* calcium gold antimonide Ca2Au6Sb [P-3m1], (10-10)-oriented surface, 5.5 Å slab: r2SCAN+rVV10 vacuum work function 4.00 eV
* intermetallic CoNiCu3Al5 [P4mm], (110)-oriented surface, 8.2 Å slab: r2SCAN+rVV10 (remark: doubtful) vacuum work function 4.79 eV
* Zr3Ir2PdAl3, (10-10) film, about 12 Å thick (on the ordered crystal's own axes), with Hf for the outermost Zr: HSE06 hybrid DFT vacuum work function 4.17 eV
* Sc2AsSe [R-3m], (11-20)-oriented surface, 9.5 Å slab: DFT (PBEsol) vacuum work function 3.47 eV
* silver antimonide AgSb3 [R-3m], (10-10)-oriented surface, 12.1 Å slab: DFT-LDA vacuum work function 4.36 eV
* La3Co2Ni4 [C2/m], (010) surface, 4.0 Å film: HSE06 hybrid DFT vacuum work function 3.06 eV
* scandium zirconium nitride Sc2Zr2N3 [C2/m], (001)-oriented surface, 16.3 Å slab: r2SCAN+SOC vacuum work function 3.48 eV
* intermetallic Sc4Ir2Rh [R-3m], (0001)-oriented surface, 21.9 Å slab: DFT-LDA vacuum work function 3.06 eV